Computed values

We ran PBE on a neutral silicon monovacancy (site 1 of 3) in tetragonal GeSi₅ [I4̄m2] (30-atom supercell, Ge-rich conditions) and found that its E_f is 3.26 eV.